Calculated properties

* monoclinic Na4GaCl5 (C2/m, No. 12), -1% biaxial strain in the (001) plane: DFT-PBEsol volume per atom 23 A^3/atom
* monoclinic C18H10Cl2Bi2 (P21/c, No. 14): r2SCAN+D3(BJ) (remark: doubtful) directionally averaged hole effective mass (harmonic mean) 2.324 m0